DFT results

C3N6ScY (Cm)
functional: RPA@r2SCAN
formation energy: -0.74 eV/atom

TiIrO4 (titanium iridium oxide) (Pmmm)
functional: r²SCAN
formation energy: -2.09 eV/atom

AcLaSeTe3Tl2 (Cm), Cm order with 50% unlike pairs
functional: r²SCAN
formation energy: -1.42 eV/atom

La3Pt2Ge2 (Immm)
functional: GGA-PBEsol
formation energy: -0.97 eV/atom